amorphous SiO2 with a surface OH density of 4.1 nm⁻², band of the rock of CH3 bonded to C (mixed with the rock of CH3 bonded to N; the 2nd highest in wavenumber of 4 such; 4 modes per cell) at the reacting site after the step O-H* + Hf(NEtMe)4 → O-Hf(NEtMe)3* + HNEtMe, cell covering 1.5 square nanometres | r2SCAN+rVV10 (remark: one small patch, and a learned potential made the glass; the product may have lower forms) | fraction of the band's vibrational character from the assigned motion 35 %